Computed values

With r²SCAN on r²SCAN+rVV10 geometries, we obtain for Br-substituted 2H-MoSe₂ (P63/mmc, 6.25% of the Se sublattice, 2.0×10²¹ dopants/cm³) (non-SOC calculation, bulk layered phase, ordered array of charge-neutral dopants, undoped lattice constants from r2SCAN+rVV10) (remark: not checked against measurements; the sampled k-points may miss some valleys) a penetration of the Fermi level into the conduction band of the impurity-free host with as many electrons in a uniform positive background of 0.240 eV. Calculations on Nb-substituted ZnO (P63mc, Zn-site dopant fraction 2.08%, dopant density 8.8×10²⁰ cm⁻³) (periodic array of neutral dopants, at the undoped r2SCAN lattice, site symmetry m, no spin-orbit coupling) with LAK on r²SCAN geometries (remark: not checked against measurements; another form is close in energy, and other methods may prefer it) yield a penetration of the Fermi level into the rigid conduction band of the undoped host filled with as many electrons of 1.437 eV and a density of states at the Fermi energy for a rigid-band model of the pristine host with equal electron density of 2.6e+21 per eV per cm³.